- Ti3SiC2 [P63/mmc], interstitial H, another low site, H next to 3 Ti and 3 Si and 1 C, 2.03 Å from the nearest ideal Si site: DFT (r2SCAN) minimum H-Ti distance 2.01 angstrom, minimum H-Si distance 2.15 angstrom, minimum H-C distance 2.22 angstrom